Simulation summary

1. lithium aluminum disulfide (space group Pna21, no. 33), wavelength: 2090: crystal optics for second-harmonic generation (r2SCAN's bands, shifted to HSE06's gap) refractive-index anisotropy at 2090 nm 0.031, shortest phase-matched second-harmonic wavelength 661 nm